Computed values

[rigid-ion Morse (force field)] Mg2GeSiO6 (R3): shear modulus (VRH average) = 88.36 GPa, VRH Young's modulus = 230.1 GPa, elastic constant C11 = 382.3 GPa, elastic constant C12 = 158.7 GPa, elastic constant C13 = 88.77 GPa, elastic constant C33 = 327.3 GPa